hybrid DFT (HSE06) gives a 2D form of ScAuSSe (P3m1, No. 156) (3 layers) (remark: doubtful: the run may have ended in a false, metastable or unconverged electronic or spin state) an electron affinity χ of 5.38 eV.